DFT results

Crystal; Space group; Theory; Computed band-gap energy [eV]
TaS4; P4/mcc, #124; HSE06; 0.00